crystal & space group & case & theory & remark & result & experimental value \\
\hline
thiospinel CuRh$_{2}$S$_{4}$ & - & - & PET-OMat-S (machine-learned potential) & - & formation energy per atom -0.46 eV/atom & - \\
gallium arsenide (GaAs) & - & (110) surface, 4.0 Å thin film & GGA-PBE & doubtful: it includes the strain energy of another functional's geometry & surface energy 0.44 J m⁻² & surface energy = 0.76 J/m² (single crystal, (110) face, double cantilever beam) \\
(001)-oriented RuCoGeSi surface & P2$_{1}$, no. 4 & 9.4 Å thin film & LDA & - & magnetic moment 0.01 μ_B/atom & - \\
Ru & Fm-3m & (111) surface, 10.9 Å film & GGA-PBEsol & - & surface energy 2.79 J m⁻² & - \\
tin germanide (SnGe$_{3}$) & P6$_{3}$mc, no. 186 & - & r²SCAN & - & unit-cell edge length a 4.179 Å; unit cell dimension c 13.69 Å & - \\
GaGeTe & - & neutral germanium-on-tellurium antisite in a sheet, 24 atoms per supercell & GGA-PBE & doubtful & ionization potential 4.86 eV & - \\
scandium gallium aluminum nitride (ScGaAl$_{2}$N$_{4}$) & Cm, no. 8 & (010) surface, 4.9 Å thin film & GGA-PBE & - & avg. NN distance r$_{NN}$ 1.873 Å; z$_{max}$ − z$_{min}$ of the slab's atomic positions 3.506 Å; closest atom–atom distance 1.804 Å & - \\
α-AlF$_{3}$ & R$\bar{3}$c, no. 167 & aluminum-site nickel, on 1 of 8 sublattice sites & TPSS & - & total magnetization of the cell 1 μ_B; max. atomic spin moment m$_{s}$ 0.864 μ_B & - \\